Simulation summary

compound	space group	case	theory	remark	result
4H-SiC	P63mc, no. 186	(As_{Si}–Cl_{C}) defect complex, 4H polytype, charge -1, spin 1/2, on the hexagonal site of C and the hexagonal site of Si, about C1 symmetry, nucleus: C with 4 Si at 1.84 to 1.89 Å, 1.84 Å from the atom with the most spin	r2SCAN on HSE06 geometries	-	Voronoi spin population of the atom 0.032 electrons
tetragonal TiSrO3	-	point defect Ag_{Ti}, charge 0, spin 1/2, about C1 symmetry, nucleus: Ag with 6 O at 1.97 to 2.11 Å, part of the defect and with the most spin	DD-PBE0 on HSE06 geometries	this charge is never the stable one; some of the distortion may be the host's own	Voronoi spin population of the atom 0.362 electrons
monoclinic HfO2	P21/c	Si on Hf's site next to Sn on Hf's site, charge -1, spin 1/2, about C1 symmetry, nucleus: Si with 4 O at 1.65 to 1.72 Å, part of the defect, 3.92 Å from the atom with the most spin	PBEsol on HSE06 geometries	this charge is never the stable one	Voronoi spin population of the atom 0.010 electrons
wurtzite ZnO	P63mc	Ag on Zn's site next to Si on Zn's site, charge +2, spin 1/2, about C1 symmetry, nucleus: Ag with 3 O at 2.06 to 2.13 Å, part of the defect and with the most spin	HSE06	-	Voronoi spin population of the atom 0.417 electrons; integrated s spin density inside the atomic PAW sphere -0.005 electrons; local p-channel spin population (PAW-sphere projection) 0.005 electrons; d contribution to the site's PAW-sphere spin magnetisation 0.399 electrons
zinc-blende GaAs	F-43m	interstitial Fe, charge +2, spin 2, about C3v symmetry, nucleus: Fe with 4 As at 2.48 to 2.61 Å and 6 Ga at 2.86 to 3.00 Å, part of the defect and with the most spin	DD-PBE0 on HSE06 geometries	-	Voronoi spin population of the atom 3.146 electrons
corundum (Al2O3)	-	(La_{Al}–Si_{Al}) defect complex, charge 0, spin 1/2, about C1 symmetry, nucleus: Si with 3 O at 1.69 to 1.72 Å, part of the defect and with the most spin	r2SCAN on HSE06 geometries	this charge is never the stable one	Voronoi spin population of the atom 0.507 electrons
hafnon (HfSiO4)	-	point defect Bi_{Hf}, charge 0, spin 1/2, about D2d symmetry, nucleus: Hf with 8 O at 2.10 to 2.29 Å, 3.65 Å from the atom with the most spin, mean of 4 alike	HSE06	-	Voronoi spin population of the atom -0.003 electrons; d contribution to the site's PAW-sphere spin magnetisation -0.003 electrons
GaP	-	(Cd_{Ga}–O_{P}) defect complex, charge -1, spin 1/2, about C3v symmetry, nucleus: P with 4 Ga at 2.36 to 2.40 Å, 2.4 Å from the atom with the most spin, mean of 6 alike	r2SCAN on HSE06 geometries	this charge is never the stable one; probably depends on the cell's size	Voronoi spin population of the atom 0.025 electrons
α-quartz SiO2	P3221	interstitial Ir, charge 0, spin 1/2, about C1 symmetry, nucleus: Si with 4 O at 1.64 to 2.03 Å and 1 Ir at 2.25 Å, 2.25 Å from the atom with the most spin	r2SCAN on HSE06 geometries	-	Voronoi spin population of the atom -0.016 electrons
GaN	-	(Fe_{Ga}–Ge_{Ga}) defect complex, charge 0, spin 2, about C1 symmetry, nucleus: Ga with 4 N at 1.90 to 2.00 Å, 3.17 Å from the atom with the most spin	HSE06	-	Voronoi spin population of the atom 0.007 electrons; integrated s spin density inside the atomic PAW sphere 0.002 electrons; local p-channel spin population (PAW-sphere projection) 0.002 electrons; d contribution to the site's PAW-sphere spin magnetisation 0.003 electrons
cubic Y2O3	Ia-3, no. 206	(Al_{Y}–Al_{Y}) defect complex, charge -1, spin 1/2, on the Y site with 6 O at a mean 2.28 Å and the Y site with 6 O at a mean 2.28 Å, about C1 symmetry, nucleus: Y with 6 O at 2.23 to 2.39 Å, 3.76 Å from the atom with the most spin	DD-PBE0 on HSE06 geometries	-	Voronoi spin population of the atom 0.181 electrons
Si	-	(Au_{Si}–Cr_{i}) defect complex, charge -1, spin 2, about Cs symmetry, nucleus: Si with 4 Si at 2.32 to 2.42 Å and 1 Cr at 2.51 Å, 2.51 Å from the atom with the most spin	r2SCAN on HSE06 geometries	sensitive to the k-mesh	Voronoi spin population of the atom 0.087 electrons
hexagonal La2O3	-	(F_{O}–Hf_{La}) defect complex, charge -1, spin 1/2, on the O site with 6 La at a mean 2.73 Å, about C1 symmetry, nucleus: La with 6 O at 2.35 to 2.91 Å and 1 F at 2.76 Å, with the most spin	DD-PBE0 on HSE06 geometries	the cell is far too small for this state	Voronoi spin population of the atom 0.123 electrons
HfZrO4	Pc	Rh on Hf's site, polar orthorhombic phase, Hf and Zr in alternate (001) planes, charge -2, spin 1/2, about C1 symmetry, nucleus: Rh with 5 O at 2.08 to 2.26 Å, part of the defect and with the most spin	PBEsol on HSE06 geometries	-	Voronoi spin population of the atom 0.763 electrons
Ge	-	(In_{Ge}–N_{Ge}) defect complex, at the measured lattice, charge -1, spin 1/2, about C3v symmetry, nucleus: Ge with 1 N at 2.06 Å and 3 Ge at 2.49 to 2.51 Å, with the most spin, mean of 3 alike	HSE06	the cell is far too small for this state; sensitive to the k-mesh	Voronoi spin population of the atom 0.078 electrons; integrated s spin density inside the atomic PAW sphere 0.018 electrons; local p-channel spin population (PAW-sphere projection) 0.023 electrons; d contribution to the site's PAW-sphere spin magnetisation 0.002 electrons
AlN	-	(Hf_{Al}–H_{i}) defect complex, charge -1, spin 1/2, about C1 symmetry, nucleus: Al with 4 N at 1.88 to 1.90 Å, 3.2 Å from the atom with the most spin	PBEsol on HSE06 geometries	-	Voronoi spin population of the atom 0.008 electrons